Calculated properties

compound & functional & grafting energy [eV per site] \\
\hline
−1%-strained Si(111) with a mixed 2:1 H/Cl termination & DFT (PBEsol) & -0.226 \\